| compound | symmetry | case | method | remark | ¹³C isotropic hyperfine parameter a_iso [MHz] | ¹³C anisotropic hyperfine parameter b (A∥ = a + 2b) [MHz] | atomic spin population (Voronoi partitioning) [electrons] |
|---|---|---|---|---|---|---|---|
| alpha-quartz silicon dioxide | - | substitutional carbon on the oxygen site, charge -1, spin 1/2, about C1 symmetry, nucleus: C with 2 Si at 1.74 Å, part of the defect and with the most spin | PBEsol on HSE06 geometries | - | 44.0 | 61.4 | 0.774 |
| 4H-silicon carbide | - | complex of a nitrogen interstitial defect and substitutional nitrogen on the carbon site, 4H polytype, charge +1, spin 1/2, on the quasi-cubic site of C, about Cs symmetry, nucleus: C with 4 Si at 1.86 to 1.89 Å, 2.83 Å from the atom with the most spin, mean of 2 alike | PBEsol on HSE06 geometries | - | 13.2 | 2.98 | 0.028 |
| carbon | Fd-3m | divacancy, charge 0, spin 1, about C2 symmetry, nucleus: C with 4 C at 1.54 to 1.56 Å, 4.4 Å from the atom with the most spin, mean of 2 alike | PBEsol on HSE06 geometries | the ground state is unsure; may be spin-contaminated | 3.90 | 0.48 | 0.008 |
| diamond cubic Si | Fd-3m | C on Si's site next to interstitial H, charge 0, spin 1/2, about C3v symmetry, nucleus: C with 1 H at 1.12 Å and 3 Si at 1.97 Å, part of the defect, 3.26 Å from the atom with the most spin | PBEsol on HSE06 geometries | - | 81.3 | 4.43 | 0.049 |